DFT results

Within GGA-PBEsol, CrMgCs₂H₆ (space group P3̄m1, No. 164) is found to have a formation energy of -0.20 eV per atom.